Simulation summary

[r²SCAN] NbCu2Zn3 (P4/mmm): volume = 14 Å³/atom
[vdW-DF3-opt1] Hf2GaBi3 (P-4m2), at 3 GPa: volume = 23 Å³/atom
[GGA-PBEsol] WV (Fd-3m): volume = 14 Å³/atom
[HSE] CdAs2 (I4_122), +1.6% uniaxial strain along [001]: volume = 26 Å³/atom
[HSE12s] ScAuAg (I4mm), +2% uniaxial strain along [110]: volume = 19 Å³/atom
[HSE] LaPdSi (I41md): volume = 22 Å³/atom
[sX-LDA] YSeI (Pmmn), -2% biaxial strain in the (001) plane: volume = 34 Å³/atom
[GGA-PBEsol] CsNaTa2O6 (Fm-3m): volume = 13 Å³/atom